Calculated properties

monoclinic ZrO2 (P21/c), Sn dopant on a Zr site, q = -2 by r²SCAN -> mean Bader charge on 4 Zr atoms at 3.5 Å from the defect centre 2.65 e, mean Bader charge on 2 Zr atoms at 3.6 Å from the defect centre 2.65 e, q_Bader(O) for one atom 3.6 Å from the defect center -1.31 e, q_Bader(Zr) for one atom 3.9 Å from the defect center 2.63 e, q_Bader(O) for one atom 4.4 Å from the defect center -1.30 e, q_Bader(O) for one atom 4.5 Å from the defect center -1.36 e